Computed values

* hexagonal 4H polymorph of CdZrO₃, fully relaxed, space group P1: r²SCAN+rVV10 (remark: not checked against measurements; the 4H hexagonal cell's phonons weren't tested) mean cadmium–ligand distance 2.262 Å, effective co-ordination number of cadmium 4.7, mean zirconium–ligand distance 2.099 Å, effective co-ordination number of zirconium 5.8
* 180° DW on (10-10) in wurtzite-type CdS, IDB* (zigzag) inversion domain wall, biaxial strain -3% normal to the polar axis: r²SCAN+rVV10 average bond length of Cd in the domain interior 2.510 Å, average cadmium bond length at the domain wall 2.505 Å, mean bond length lav of Cd at the top of the barrier to domain-wall motion 2.488 Å
* ilmenite-type CdHfO3, stress-free, space group R-3: r²SCAN+rVV10 (remark: not checked against measurements; the ilmenite-type cell's phonons weren't tested) mean cadmium–ligand distance 2.310 Å, effective co-ordination number of cadmium 5.6, mean hafnium–ligand distance 2.083 Å, effective co-ordination number of hafnium 5.9
* perovskite polymorph of CdTiO₃, stress-free, space group Pna21: r²SCAN+rVV10 (remark: not checked against measurements) mean cadmium–ligand distance 2.372 Å, min. Cd bond length 2.242 Å, effective co-ordination number of cadmium 6.6, greatest distance of any Cd atom from its ideal site 0.23 Å, mean titanium–ligand distance 1.957 Å, min. Ti bond length 1.898 Å
* perovskite polymorph of CdSnO₃, Pnma symmetry, no applied stress: r²SCAN+rVV10 (remark: not checked against measurements) mean cadmium–ligand distance 2.343 Å, min. Cd bond length 2.245 Å, effective co-ordination number of cadmium 5.7, greatest distance of any Cd atom from its ideal site 0.27 Å, mean tin–ligand distance 2.065 Å, min. Sn bond length 2.052 Å
* 180° DW on (11-20) in wurtzite-type CdSe, armchair inversion domain wall, biaxial strain of +3% normal to the polar axis: r²SCAN+rVV10 average bond length of Cd in the domain interior 2.672 Å, average cadmium bond length at the domain wall 2.681 Å, mean bond length lav of Cd at the top of the barrier to domain-wall motion 2.697 Å